1. ordered CaAl1.5Ga0.5B2O7 [R3, No. 146]: WC (remark: doubtful: it includes the strain energy of another functional's geometry) mixing energy relative to CaAl2B2O7 and CaGa2B2O7 in the R-3c structure -0.289 meV per atom